Crystal, Space group, Theory, Energy of mixing from RuAl and PtAl in the Pm-3m structure [meV/atom], Poisson's ratio (Hill average), Longitudinal speed of sound in a polycrystal [km/s], Transverse speed of sound in a polycrystal [km/s], Elastic Debye temperature [K]
Ru5Pt3Al8, Pm-3m, PET-OMat-S (machine-learned potential), -125.7, 0.254, 5.964, 3.427, 473.1